DFT results

- rutile SnO2 (P42/mnm), (001) surface, 8.0 Å film: DFT (PBE) (remark: doubtful: it includes the strain energy of another functional's geometry) surface energy 1.8 J/m2